Simulation summary

According to rev-vdW-DF2//r²SCAN+rVV10, NH2 on Cl-functionalized α-cristobalite SiO2(101) (4.9 Cl per nm²) (coverage 0.61 per nm², reacted: its N on 1 Si, Cl came loose from the slab, and in the surface 1 Si-Cl bond opened) (remark: not checked against measurements; other products may be lower) has a reactive adsorption energy from the gas (negative if exothermic) of -0.94 eV.

At the PBEsol (partly with r²SCAN force constants) + T-matrix and Boltzmann transport level, Er on Si's site in 4H-SiC [P63mc] (4H polytype, quasi-cubic (k) Si site, charge +1, 2 unpaired electrons, no free-carrier scattering, averaged over directions) (remark: the same calculation in r2SCAN missed its lab check on dopants that give free carriers; the defect's scattering is probably a little low; leaves out scattering by the defect's spin or reorientation; rough, as its electronic state depends on the k-points; sensitive to a small gap between the defect's levels) shows a lattice thermal conductivity at 300 K (1e17 defects/cm³) of 420 W/(m K), a lattice thermal conductivity at 300 K (1e18 defects/cm³) of 392 W/(m K), a lattice thermal conductivity at 300 K (1e19 defects/cm³) of 291 W/(m K) and a lattice thermal conductivity at 300 K (1e20 defects/cm³) of 117 W/(m K).

At the RPBE level, Mn substituting for Co at the coincidence interface of Si-terminated CoSi2(111) with N-terminated wurtzite AlN(000-1) (A = 1.10 nm² per solute, coincidence lattice of 9:13 surface meshes, azimuthal rotation 13.9°, AlN strained by 0.7% and 0.7%) (remark: the same calculation in r2SCAN missed its lab check; an idealized interface, with no sites tried inside the AlN; the conductor would break within itself first; includes a transfer of charge that parted faces wouldn't have) shows a Rice-Wang change in the work of separation per solute atom (negative if embrittling) (solute on the AlN fracture surface) of -0.60 eV.

At the HSE06 ΔSCF level, a Si atom (bonded to 1 O at 1.68 Å, 2 Si at 2.34 to 2.46 Å and 1 Ge at 2.44 Å; 1.4 Å from the defect's centre; 0.9 Å into the amorphous SiO2 from the interface) at an O vacancy (charge 0; 1.8 Å into the amorphous SiO2 from the interface) in a stack of SiO2-capped Si0.75Ge0.25(001) pseudomorphically strained to silicon (remark: atoms' shifts narrowly missed their lab check; one small model of the interface; the alloy is an ordered stand-in; the frozen core made Si's shifts 12% too large in test molecules; includes this model's interface dipole) shows a core-level Si 2p binding-energy shift (relative to the mean line inside the Si0.75Ge0.25 without the defect) of 1.17 eV.

At the r²SCAN+rVV10 level, the removal of one surface atom as SiBr2(g) on initially bare Si(111), with adatoms and rest atoms (2×2), after adsorbing 15.6 Br per nm² (1.53 nm² cell) (remark: not checked against measurements; a rebuilt layer, which a real surface needn't reach; an upper bound) shows a removal energy (at the easiest site found, with any ligands taken from the surface) of 1.95 eV.

At the r²SCAN on HSE06 geometries level, an Ir-on-Ga substitution in zinc-blende GaAs [F-43m] (charge +1, spin 1/2, about C3v symmetry, nucleus: Ga with 4 As at 2.45 to 2.46 Å, 8.07 Å from the atom with the most spin, mean of 3 alike) (remark: sensitive to the k-mesh; rough, as it's sensitive to the k-mesh; the isotropic part lacks core polarization; in a test radical the isotropic part was over 25% off the all-electron value) shows an isotropic ⁶⁹Ga hyperfine coupling a of 28.4 MHz and an axial ⁶⁹Ga hyperfine coupling b (A∥ = a + 2b) of 1.16 MHz.

According to hybrid DFT (HSE06), an interstitial H atom complexed with a Nb-on-Hf substitution in monoclinic HfO2 [P21/c] (charge +1, spin 1/2, about C1 symmetry, nucleus: Hf with 7 O at 2.04 to 2.24 Å, 3.38 Å from the atom with the most spin) has a net spin on the atom (in its Voronoi cell) of 0.006 electrons and a net d spin on the atom (in its PAW sphere) of 0.004 electrons.

At the HSE06 + one-dimensional multiphonon theory level, a Pt-on-Zn substitution in wurtzite ZnO (M_tot = 1 μ_B at q = +1, M_tot = 0 μ_B at q = 0) (remark: the spin is unsure; from an extrapolated curve; such values missed their lab check badly, and real capture can be far faster) shows a direct multiphonon capture cross-section at 300 K (hole capture at charge 0) of 1.6e-18 cm², a direct multiphonon capture cross-section at 150 K (hole capture at charge 0) of 3.9e-19 cm², a direct multiphonon capture cross-section at 450 K (hole capture at charge 0) of 4.1e-18 cm², a direct multiphonon capture coefficient at 300 K (hole capture at charge 0) of 1.4e-11 cm³/s and an activation energy of the capture cross-section near 300 K (hole capture at charge 0) of 0.06 eV.

According to LAK on r²SCAN geometries, Zn2SnO4 (P4122) with 3.12% of the Zn atoms replaced by Ce (7.7×10²⁰ cm⁻³) (periodic neutral impurity centers, 4 O in the first coordination shell, pristine r2SCAN lattice vectors, non-SOC calculation) (remark: not checked against measurements; the relaxation didn't fully converge) has a band velocity relative to the undoped band's (corrected for the array's band folding, at the Fermi surface) of 0.98, a spectral weight kept by the unfolded band (at the Fermi surface) of 96 %, a share of the band on Ce (at the Fermi surface) of 1.3 % and a share of the band on the replaced atom before doping (at the Fermi surface) of 1.1 %.

According to TASK on r²SCAN+rVV10 geometries, the Ru(0001)/w-AlN(0001)/Ru(0001) junction in short circuit (8 cation planes thick, hcp Ru strained to fit the film, abrupt single-domain model, with 1/3 N added for each outermost cation at its top interface, polarized toward the top interface) (remark: the same calculation in HSE06 missed its lab check) has an electron barrier (interface that the polarization points away from) of 3.95 eV, an electron barrier (interface that the polarization points toward) of 3.77 eV, a hole barrier (interface that the polarization points away from) of 2.06 eV and a hole barrier (interface that the polarization points toward) of 2.24 eV.

According to HSE06//r²SCAN+rVV10, the removal of one surface atom as AlBr3(g) on (0001) surface of α-Al2O3 with 7.3 HBr per nm² adsorbed on the clean surface (1.37 nm² supercell) (remark: not checked against measurements; a rebuilt layer, which a real surface needn't reach; an upper bound) has a removal energy (at the easiest site found, with any ligands taken from the surface) of 0.41 eV.

At the DFT (r2SCAN) level, Tl-substituted 3C-SiC (F-43m) at a doping level of 3.0×10²¹ atoms/cm³ (6.25% of Si lattice positions) (periodically doped with neutral impurities, r2SCAN cell parameters from before doping, excluding SOC) (remark: not checked against measurements; its carriers are neither clearly free nor bound; the valence band edge is ill-defined) shows a shift on doping of the lowest level into which the valence band edge splits of -0.594 eV, a spectral weight of the lowest level into which the valence band edge splits of 33 %, a shift on doping of the second-lowest level into which the valence band edge splits of 0.310 eV and a spectral weight of the second-lowest level into which the valence band edge splits of 56 %.

At the DFT (r2SCAN) level, a Ga atom (bonded to 4 O; 3.05 Å from the defect) at an O vacancy (charge +2; the missing O was bonded to 1 Ga and 3 Zn; nearest metals Zn at 2.5 Å, Zn at 2.7 Å, Zn at 2.8 Å, Zn at 2.9 Å and Ga at 3.0 Å) in non-crystalline Ga-Zn oxide of metal composition Ga:Zn = 1:2 (remark: not checked against measurements; a learned potential made the glass; includes a lasting rearrangement of the glass; without the cell's charged background, about 0.2 eV higher per unit of positive charge; with the core hole its sign may differ) shows an initial-state Ga 1s binding-energy shift (relative to its element's mean in the defect-free film) of 0.04 eV and an initial-state Ga 1s binding-energy shift (relative to the same atom without the defect) of -0.42 eV.

According to B3LYP-D4/C-PCM, the aqueous cleavage of the Ge-H bond of GeH2(SiH3)-H (a cluster model of SiGe) by HF with H3O⁺ (3 further explicit waters, etchant at 1 mol/L, its parts already together, direct path with no adduct) (remark: this method missed its lab check; ωB97M-V's barriers for Ge and SiGe are far above those from measured etch rates) has a Gibbs energy rise at 25 °C (between the two points that set ωB97M-V's barrier) of 132.3 kJ/mol.

At the DFT (r2SCAN) level, cleavage through a sheet of Ru on Cu sites in the (100) plane of Cu [Fm-3m] (ruthenium sheet concentration 3.92/nm², equivalent to 1 in every 4 primitive planar cells, neutral supercell, split at an interlayer distance of 1.79 Å and then relaxed, Ru on the exposed face) shows a Bader charge of Ru of -0.12 e, a shortest Ru-Cu distance of 2.529 Å, a height of Ru above the outermost host atom of 0.08 Å and a magnetic moment of Ru of 1.39 μB.

According to DFT (r2SCAN), Li on Ru's site in amorphous Ru50Ti50 (mean over sites) (remark: a learned potential made the glass) has a Bader charge of Li of 0.81 e, a Bader volume of Li of 3.0 Å³, a magnetic moment of Li of 0 μB and a distance from Li to its nearest atom of 2.51 Å.

At the DD-PBE0 on HSE06 geometries level, a Sr-on-Ga substitution in monoclinic Ga2O3 (charge +1, spin 1, on the Ga site with 6 O at a mean 2.00 Å, about Cs symmetry, nucleus: Sr with 7 O at 2.25 to 2.87 Å, part of the defect, 2.39 Å from the atom with the most spin) (remark: a lower, rearranged state exists) shows a quadrupole coupling eQVzz/h of ⁸⁷Sr of -83.7 MHz and a net spin on the atom (in its Voronoi cell) of 0.021 electrons.

At the harmonic transition-state theory on RPBE//rev-vdW-DF2 level, the reaction Ni(tmeda)Cl2* + Al(CH3)3* → Ni(tmeda)Cl* + Al(CH3)3Cl* on Al-terminated NiAl(100) (tmeda: tetramethylethylenediamine) (remark: the barrier may be far too high, as the path may not begin at the reactant's lowest pose; only an estimate, as no saddle converged) shows a log10 of the forward rate constant in s⁻¹ (200 °C, per site at unit coverages) of 7.7, a log10 of the forward rate constant in s⁻¹ (300 °C, per site at unit coverages) of 8.6 and a log10 of the forward rate constant in s⁻¹ (400 °C, per site at unit coverages) of 9.3.

At the hybrid DFT (HSE06) level, two N atoms substituting for neighbouring Te atoms in the same atomic plane of free-standing monolayer 2H-MoTe2 (remark: a lower bound, as the guest's own compounds aren't counted; not checked against measurements) shows a formation energy when neutral (Mo-rich, with N from N2 gas) of 1.37 eV and a formation energy when neutral (Te-rich, with N from N2 gas) of 2.37 eV.

At the PBEsol ΔSCF on r²SCAN+rVV10 geometries level, a surface Ru atom (bonded to 9 Ru, and to C of the adsorbate; level with the adsorbate-free surface's top heavy atom; one of 2 alike) beside intact adsorbed Mo(C6H6)2 on bare Ru(0001) (coverage 0.99 per nm²) (remark: its lab check passed, but had no case like this; partly dissociated, with a bond stretched by over 18%; at best metastable, as a reacted form is lower) shows a core-level Ru 3d5/2 binding energy (from the Fermi level, calibrated to one measured line) of 279.71 eV and a core-level Ru 3d5/2 binding-energy shift (relative to the substrate's own line) of -0.28 eV.

At the rev-vdW-DF2 level, O adatom on Al/Co-terminated CoAl(110) pre-dosed with CO at 6.6 nm⁻² (supercell area of 0.91 nm²) shows a shortest bond from adsorbate O to surface Al of 1.81 Å and a shortest bond from adsorbate O to surface Co of 2.00 Å.

At the DFT (r2SCAN) level, a Ga atom (bonded to 4 O; 2.30 Å from the defect) at an O vacancy with one H 3.1 Å away (charge -1; as H on metal; the missing O was bonded to 3 Ga; the metals nearest to the vacant site are Ga at 1.6 Å, Ga at 2.3 Å, Ga at 2.6 Å, Ga at 3.0 Å and Zn at 3.2 Å) in amorphous In-Ga-Zn oxide (In:Ga:Zn = 1:4:1) (remark: not checked against measurements; a learned potential made the glass; it may ionize in a larger cell; metals trap two of the electrons, and in HSE06 such forms are almost never as stable as charge +1; includes a lasting rearrangement of the glass; without the cell's charged background, about 0.2 eV higher per unit of positive charge; with the core hole its sign may differ) shows an initial-state Ga 1s binding-energy shift (relative to its element's mean in the defect-free film) of 0.19 eV and an initial-state Ga 1s binding-energy shift (relative to the same atom without the defect) of -0.19 eV.

According to r²SCAN+rVV10, zinc blende GaN with Ca on 16.7% of the cation sites and Sn on 16.7% of the cation sites (stress-free, one quasi-random Ga32Ca8Sn8N48 cell) (remark: not checked against measurements) has a lattice constant a of 4.684 Å.

According to hybrid DFT (HSE06), near-interface N_O plus H in an a-Al2O3/a-InGaZnO4 stack (0.2 Å into the a-InGaZnO4 from interface 1) (remark: one site in one model; includes a wider rearrangement of the stack; its depth differs with its charge; the passivant doesn't stay bonded at the defect; an unsure charge correction; not checked against measurements) has a binding energy (positive if bound) relative to a free H atom (Fermi level at the VBM of amorphous InGaZnO4) of 5.19 eV and a binding energy (positive if bound) relative to a free H atom (Fermi level at mid-gap of amorphous InGaZnO4) of 3.88 eV.

According to r²SCAN+rVV10, an O atom (bonded to H and Si, and to Si of the surface) of intact adsorbed SiMe3(OH) on clean NiSi(010) (Pnma setting, b the shortest axis) (adsorbate coverage of 0.89 per nm²) (remark: the thin slab distorts; the surface is metastable, as it has a lower form) has a bond length O-H of 1.00 Å, a bond length O-Si of 1.74 Å, a bond length O-Si (to the surface) of 1.81 Å and a height above the adsorbate-free surface's top heavy atom of 1.6 Å.

At the DFT (r2SCAN) level, Y on Nb's site in Nb [Im-3m] shows a Bader charge of Y of 1.14 e, a magnetic moment of Y of 0 μB, a relaxation volume of 9.5 Å³ and a shortest Y-Nb distance of 3.00 Å.

According to DFT-PBEsol, In at the Σ5 (001) twist grain boundary in bcc Mo (solute concentration at the boundary of 1 atom/0.99 nm²) (remark: the same calculation in r2SCAN missed its lab check) has a segregation energy from a substitutional site in bulk Mo (negative if bound) (most stable site) of -0.69 eV.

According to r²SCAN-D4//ωB97X-D3(BJ), the gas-phase dipolar dissociation e⁻ + CoCl2·THF → CoCl·THF⁺ + Cl⁻ + e⁻ (thf: tetrahydrofuran) (remark: not checked against measurements) has a thermochemical threshold energy at 0 K of 7.21 eV.

At the DFT (r2SCAN) level, an O atom (bonded to 3 In and 1 Zn; 2.68 Å from the defect) at interstitial H (charge +1; as a hydroxyl; nearest metals Zn at 2.5 Å, In at 2.6 Å, In at 2.7 Å, In at 2.9 Å and In at 3.1 Å) in non-crystalline In-Zn oxide of metal composition In:Zn = 5:1 (remark: such values missed their lab check; a learned potential made the glass) shows a quadrupole coupling C_Q of ¹⁷O of -1.24 MHz and a field-gradient asymmetry η of 0.87.

According to PBEsol (partly with r²SCAN force constants) + T-matrix and Boltzmann transport, N on O's site in ZnInGaO4 [R3m] (ordered model, (3 Ga + 1 Zn)-coordinated O site, neutral, 1 unpaired electron, 1e20 defects/cm³) (remark: the same calculation in r2SCAN missed its lab check; leaves out scattering by the defect's spin or reorientation; the real, disordered material conducts heat much less well) has a mean phonon-defect scattering rate from the mass change alone (1.5 THz) of 0.00043 ns⁻¹.

At the harmonic transition-state theory on optB88-vdW//rev-vdW-DF2 level, the reaction Si3H8* → SiH3SiH2* + SiH3* on Si-terminated tetragonal MoSi2(112) precovered with 6.5 Br per nm² (1.24 nm² cell) (remark: the same calculation in rev-vdW-DF2 missed its lab check on clean surfaces' barriers; the layer has a lower arrangement that the search missed; the barrier may be too high, as the path starts above the reactants' lowest state; the surface itself rearranges; the layer rearranges into a higher form than its reference, and a lower one may exist) shows a log10 of the reaction probability per collision from the gas (300 °C, if the layer doesn't block it) of -17.8.

At the DD-r²SCAN level, a Mn-on-Ga substitution complexed with a Ca-on-Ga substitution in hexagonal GaN (M_tot = 2 μ_B at q = +1, M_tot = 3 μ_B at q = 0) (remark: such values missed their lab check) shows an emission width at 0 K (electron capture at charge +1) of 0.51 eV.